DFT results

Formula	Symmetry	Functional	Result
ScPd₆In intermetallic	P4/mmm, tetragonal	r2SCAN	Sc 3d contribution to N(EF) in states per eV per Sc atom 0.41; Pd 4d contribution to N(EF) in states per eV per Pd atom 0.64; In 5s contribution to N(EF) in states per eV per In atom 0.23; In 5p contribution to N(EF) in states per eV per In atom 0.17
P2 Sb1 Zr5	I4/mcm, tetragonal	r2SCAN	Zr 4d contribution to N(EF) in states per eV per Zr atom 0.60; Sb 5s contribution to N(EF) in states per eV per Sb atom 0.010; Sb 5p contribution to N(EF) in states per eV per Sb atom 0.049; P 3p contribution to N(EF) in states per eV per P atom 0.095
Ca3In3Ga8	Immm	r2SCAN	Ca 3d contribution to N(EF) in states per eV per Ca atom 0.27; In 5s contribution to N(EF) in states per eV per In atom 0.11; In 5p contribution to N(EF) in states per eV per In atom 0.24; Ga 4s contribution to N(EF) in states per eV per Ga atom 0.055; Ga 4p contribution to N(EF) in states per eV per Ga atom 0.22
TiNbAu₄ intermetallic	P4/mmm, tetragonal	r2SCAN	Ti 3d contribution to N(EF) in states per eV per Ti atom 1.24; Nb 4d contribution to N(EF) in states per eV per Nb atom 1.36; Au 5d contribution to N(EF) in states per eV per Au atom 0.13
Tm₂Ru₃Ge₅ (thulium ruthenium germanide)	Ibam, orthorhombic	r2SCAN	Tm 5d contribution to N(EF) in states per eV per Tm atom 0.12; Ru 4d contribution to N(EF) in states per eV per Ru atom 0.21; Ge 4s contribution to N(EF) in states per eV per Ge atom 0.011; Ge 4p contribution to N(EF) in states per eV per Ge atom 0.087
GdZn₃ intermetallic	Cmcm, orthorhombic	r2SCAN	Gd 5d contribution to N(EF) in states per eV per Gd atom 1.04; Gd 4f contribution to N(EF) in states per eV per Gd atom 0.055; Zn 3d contribution to N(EF) in states per eV per Zn atom 0.010
La₅Mg₄Ga intermetallic	P4/mmm, tetragonal	r2SCAN	La 5d contribution to N(EF) in states per eV per La atom 1.10; La 4f contribution to N(EF) in states per eV per La atom 0.11; Ga 4s contribution to N(EF) in states per eV per Ga atom 0.035; Ga 4p contribution to N(EF) in states per eV per Ga atom 0.53
ScW₂Mo₈ intermetallic	C2/m, monoclinic	r2SCAN	Sc 3d contribution to N(EF) in states per eV per Sc atom 0.35; W 5d contribution to N(EF) in states per eV per W atom 0.34; Mo 4d contribution to N(EF) in states per eV per Mo atom 0.44
Ag₅Au₄Al₂ intermetallic	P2/m, monoclinic	r2SCAN	Ag 4d contribution to N(EF) in states per eV per Ag atom 0.035; Au 5d contribution to N(EF) in states per eV per Au atom 0.078; Al 3p contribution to N(EF) in states per eV per Al atom 0.30
TiMo₇ intermetallic	P4/mmm, tetragonal	r2SCAN	Ti 3d contribution to N(EF) in states per eV per Ti atom 0.38; Mo 4d contribution to N(EF) in states per eV per Mo atom 0.41
Ti₂S₃ (titanium sulfide)	C2/c, monoclinic	r2SCAN	Ti 3d contribution to N(EF) in states per eV per Ti atom 1.18; S 3p contribution to N(EF) in states per eV per S atom 0.11
Ca₈Al₂Ge (calcium aluminum germanide)	Immm, orthorhombic	r2SCAN	Ca 3d contribution to N(EF) in states per eV per Ca atom 0.31; Al 3p contribution to N(EF) in states per eV per Al atom 0.11; Ge 4s contribution to N(EF) in states per eV per Ge atom 0.008; Ge 4p contribution to N(EF) in states per eV per Ge atom 0.086
Ca1 Ir1 N1 P1	P4/nmm, tetragonal	r2SCAN	Ca 3d contribution to N(EF) in states per eV per Ca atom 0.098; Ir 5d contribution to N(EF) in states per eV per Ir atom 0.19; P 3p contribution to N(EF) in states per eV per P atom 0.12; N 2p contribution to N(EF) in states per eV per N atom 0.12
Ru3P2	P-3m1	r2SCAN	Ru 4d contribution to N(EF) in states per eV per Ru atom 0.58; P 3p contribution to N(EF) in states per eV per P atom 0.11
Ba₃Ag₄Al₂ intermetallic	C2/m, monoclinic	r2SCAN	Ba 5d contribution to N(EF) in states per eV per Ba atom 0.65; Ag 4d contribution to N(EF) in states per eV per Ag atom 0.040; Al 3p contribution to N(EF) in states per eV per Al atom 0.77
Ba₂Ag₃GaGe₄ (barium silver gallium germanide)	P-4m2, tetragonal	r2SCAN	Ba 5d contribution to N(EF) in states per eV per Ba atom 0.39; Ag 4d contribution to N(EF) in states per eV per Ag atom 0.11; Ga 4s contribution to N(EF) in states per eV per Ga atom 0.091; Ga 4p contribution to N(EF) in states per eV per Ga atom 0.16; Ge 4s contribution to N(EF) in states per eV per Ge atom 0.045; Ge 4p contribution to N(EF) in states per eV per Ge atom 0.59
Zr3NiPt2ZnIn2	Amm2	r2SCAN	Zr 4d contribution to N(EF) in states per eV per Zr atom 0.39; Ni 3d contribution to N(EF) in states per eV per Ni atom 0.31; Pt 5d contribution to N(EF) in states per eV per Pt atom 0.12; Zn 3d contribution to N(EF) in states per eV per Zn atom 0.005; In 5s contribution to N(EF) in states per eV per In atom 0.019; In 5p contribution to N(EF) in states per eV per In atom 0.24
Y3Au4Zn7	C2/m	r2SCAN	Y 4d contribution to N(EF) in states per eV per Y atom 0.94; Au 5d contribution to N(EF) in states per eV per Au atom 0.065; Zn 3d contribution to N(EF) in states per eV per Zn atom 0.008
Na3NpGe2Te6	C2/m	r2SCAN+rVV10	Np 6d contribution to N(EF) in states per eV per Np atom 0.19; Np 5f contribution to N(EF) in states per eV per Np atom 0.43; Ge 4s contribution to N(EF) in states per eV per Ge atom 0.39; Ge 4p contribution to N(EF) in states per eV per Ge atom 0.030; Te 5s contribution to N(EF) in states per eV per Te atom 0.003; Te 5p contribution to N(EF) in states per eV per Te atom 0.47
CaAu3Sn	P4/nmm	r2SCAN	Ca 3d contribution to N(EF) in states per eV per Ca atom 0.45; Au 5d contribution to N(EF) in states per eV per Au atom 0.080; Sn 5s contribution to N(EF) in states per eV per Sn atom 0.081; Sn 5p contribution to N(EF) in states per eV per Sn atom 0.39
As2 P3 Sc6 Se1	C2/m, monoclinic	r2SCAN	Sc 3d contribution to N(EF) in states per eV per Sc atom 0.28; As 4s contribution to N(EF) in states per eV per As atom 0.001; As 4p contribution to N(EF) in states per eV per As atom 0.055; P 3p contribution to N(EF) in states per eV per P atom 0.044; Se 4p contribution to N(EF) in states per eV per Se atom 0.041
TiTaRhAu intermetallic	P4mm, tetragonal	r2SCAN	Ti 3d contribution to N(EF) in states per eV per Ti atom 0.68; Ta 5d contribution to N(EF) in states per eV per Ta atom 0.34; Rh 4d contribution to N(EF) in states per eV per Rh atom 0.43; Au 5d contribution to N(EF) in states per eV per Au atom 0.057
ZrPdAuZn intermetallic	F-43m, cubic	r2SCAN	Zr 4d contribution to N(EF) in states per eV per Zr atom 1.29; Pd 4d contribution to N(EF) in states per eV per Pd atom 0.30; Au 5d contribution to N(EF) in states per eV per Au atom 0.14; Zn 3d contribution to N(EF) in states per eV per Zn atom 0.007
V₄WCr₃ intermetallic	Pmmm, orthorhombic	r2SCAN	V 3d contribution to N(EF) in states per eV per V atom 0.81; W 5d contribution to N(EF) in states per eV per W atom 0.57; Cr 3d contribution to N(EF) in states per eV per Cr atom 0.78